DFT results

[hybrid DFT (HSE06)] Mg2YCu2Ge2 in R-3m, (11-20) surface, 10.5 Å film: calculated energy gap = 0.00 eV
[HSE12] ordered Mg₀.₅Cd₀.₅S in #33, (010) slab, 4.1 Å thick: calculated energy gap = 4.21 eV
[hybrid DFT (HSE06)] Cu2HgGeS2Se2 in Fmm2, (110) surface, 11.2 Å film: calculated energy gap = 0.15 eV
[DFT (r2SCAN)] SrCaNiZn in #160, (112̄0) slab, 4.2 Å thick: calculated energy gap = 0.00 eV
[hybrid DFT (HSE06)] CdS in R3m: calculated energy gap = 2.15 eV [measured: CdS (hexagonal, P63mc): band gap 2.53 eV]
[HSE12] RhCu5 in R32, (10-10) surface, 7.6 Å film: calculated energy gap = 0.00 eV
[DFT (r2SCAN)] BaSnBi₂ in #63, (001) slab, 9.0 Å thick: calculated energy gap = 0.00 eV
[hybrid DFT (HSE06)] Ca3MgF8 in Immm: calculated energy gap = 8.87 eV
[DFT (r2SCAN)] LaCr₂Ge₂C in #123: calculated energy gap = 0.00 eV
[hybrid DFT (HSE06)] Mn₂SnS₆ in #12, 2D sheet, 1 ML: calculated energy gap = 1.12 eV
[r2SCAN+SOC] Mg₄Sc₃Ag in #123, (110) slab, 4.9 Å thick: calculated energy gap = 0.00 eV
[HISS] Sc₃Hf₂N₄ in #12: calculated energy gap = 0.00 eV